Simulation summary

F9Rb2Sn3Tl [Amm2] was studied in PBEsol, where its net magnetic moment μ equals 0.00 μB/atom.
Within r2SCAN+rVV10, La3Th [P21/m] is found to have a net magnetic moment μ of 0.00 μB/atom.
Cl12Cs4MnZr2 [P3m1] was studied in r2SCAN+rVV10 (remark: the magnetic order is undecided), where its net magnetic moment μ equals 0.00 μB/atom.
Within r2SCAN+rVV10, BaSn(BO3)2 [R-3] is found to have a net magnetic moment μ of 0.00 μB/atom.
AgBiP2Se6 [R3] was studied in HSE06, where its net magnetic moment μ equals 0.00 μB/atom.
GaPt7 [Fm-3m] was studied in r²SCAN, where its net magnetic moment μ equals 0.00 μB/atom.
BNa3P2 [R-3c] was studied in r2SCAN+rVV10, where its net magnetic moment μ equals 0.00 μB/atom.
Within r2SCAN+rVV10, C2CsCu [P4_2/mmc] is found to have a net magnetic moment μ of 0.00 μB/atom.
Within r²SCAN, Ba2PtIrN2 [P42/mmc] is found to have a net magnetic moment μ of 0.00 μB/atom.
Be2CaSi2 [I4/mmm] was studied in r²SCAN, where its net magnetic moment μ equals 0.00 μB/atom.
Within r²SCAN, BeMgS4 [P2_1/c] is found to have a net magnetic moment μ of 0.00 μB/atom.
Al2Pt2Sr [I4/mmm] was studied in PBEsol, where its net magnetic moment μ equals 0.00 μB/atom.
CsMg2InF6 [Fm-3m] was studied in r2SCAN+rVV10, where its net magnetic moment μ equals 0.00 μB/atom.
Within r²SCAN, SrGa4O7 [C2/c] is found to have a net magnetic moment μ of 0.00 μB/atom.
H4Na2O7Te2 [P-1] was studied in r²SCAN, where its net magnetic moment μ equals 0.00 μB/atom.
Within r²SCAN, C4CdHgN4Se4 [I-4] is found to have a net magnetic moment μ of 0.00 μB/atom.
Within r²SCAN, tin tungstate (SnWO4) [P2/c] is found to have a net magnetic moment μ of 0.00 μB/atom.
BiIn2Ni3 [P6/mmm] was studied in r²SCAN, where its net magnetic moment μ equals 0.00 μB/atom.
Within r²SCAN, ThCr2Si2-type KNi2Se2 [I4/mmm] is found to have a net magnetic moment μ of 0.47 μB/atom.
Within PBE, AlLa [Cmcm] is found to have a net magnetic moment μ of 0.00 μB/atom.
Within r²SCAN, bismuth sulfochloride (BiSCl) [Pnma] is found to have a net magnetic moment μ of 0.00 μB/atom.
Within r²SCAN, ErCd2Ga [Cmcm] (remark: 4f moments left out) is found to have a net magnetic moment μ of 0.00 μB/atom.
Be2F8K2Sr [R-3m] was studied in r2SCAN+rVV10, where its net magnetic moment μ equals 0.00 μB/atom.
CuS2Y [Pnma] was studied in r2SCAN+rVV10, where its net magnetic moment μ equals 0.00 μB/atom.